Computed values

* Bi16Ge3Si9O47(O2) (P1): derived from HSE06, and from the study of self-trapping (r²SCAN, with the carrier's self-interaction removed), with any spin-orbit correction calculated Eg (incl. any SOC shift) − STH level depth 1.40 eV